DFT results

Task: estimate the DFT (PBEsol) result for wurtzite magnesium monoxide (space group P63mc).
Answer: lowest q = 0 optical phonon frequency ν_opt (minus sign if imaginary) 190.9 cm-1

Task: estimate the EDIP (force field) result for 2H-SiC (space group P63mc) (-0.5% uniaxial strain along [11-20]).
Answer: lowest q = 0 optical phonon frequency ν_opt (minus sign if imaginary) 304.7 cm-1